First-principles data

Crystal & Symmetry & System & Method & Ionization potential [eV] \\
\hline
LaY3O6 & P3m1 & (11-20) surface, 5.6 Å thick & HSE06+D3(BJ) & 4.8 \\
Mg3Zn2O5 & C2/m & (100) surface, 8.6 Å film & HSE06+D4 & 5.4 \\
Hf2ZrS6 & C2/m & nanosheet, 1L & RPBE & 6.2 \\
Si2CO2 & I-4m2 & nanosheet, 2-layer & DFT (LDA) & 7.6 \\
LaY2LuO6 & P3m1 & (11-20) surface, 5.5 Å film & HSE06@PBE & 5.3 \\
AlFeP2S6 & - & sheet & DFT-PBEsol & 4.4 \\
Si3CGe2 & P3m1 & (11-20) surface, 3.6 Å thick & DFT (LDA) & 5.1 \\
KHgSb & P63/mmc & (11-20) surface, 9.6 Å thick & revPBE+D3(BJ) & 3.8 \\